According to TM, the (100) face of Pt5 Ti1 (space group Cmmm, no. 65) (5.8 Å film) has a density of states within about 0.2 eV of the Fermi level of 0.731 states/eV per atom. According to rMS-RPBEl, a (110) film of TaMn (about 13 Å thick) has a density of states within about 0.2 eV of the Fermi level of 0.623 states/eV per atom. According to PBEsol, Au4 Ni1 Zn3 (space group P4/mmm, no. 123) has a density of states within about 0.2 eV of the Fermi level of 0.376 states/eV per atom, an elastic constant C11 of 148.9 GPa, an elastic constant C12 of 160.8 GPa, an elastic constant C13 of 151.9 GPa, an elastic constant C33 of 161.9 GPa and an elastic constant C44 of 62.23 GPa. According to r²SCAN, the (100) face of Fe1 Rh3 Sc4 (space group I4/mmm, no. 139) (6.7 Å film) has a density of states within about 0.2 eV of the Fermi level of 0.709 states/eV per atom, a spin polarisation near the Fermi level of -23.45 % and a largest spin moment on one atom of 2.828 μB. At the PBEsol level, the (110) face of Fe3 Ni1 Pt2 (space group P4/mmm, no. 123) (11.2 Å film) shows a density of states within about 0.2 eV of the Fermi level of 0.810 states/eV per atom, a spin polarisation near the Fermi level of -63.00 % and a largest spin moment on one atom of 3.136 μB. According to SCAN+rVV10, the (110) face of Ga1 Rh1 Ru1 Zr1 (space group F-43m, no. 216) (8.8 Å film) has a density of states within about 0.2 eV of the Fermi level of 0.462 states/eV per atom. According to HSE06, the (100) face of Al3 N4 Ti1 (space group I4/mmm, no. 139) (4.1 Å film) has a density of states within about 0.2 eV of the Fermi level of 0.218 states/eV per atom. According to PBEsol, Ge2 Ir2 La1 (space group P4/nmm, no. 129) has a density of states within about 0.2 eV of the Fermi level of 0.570 states/eV per atom.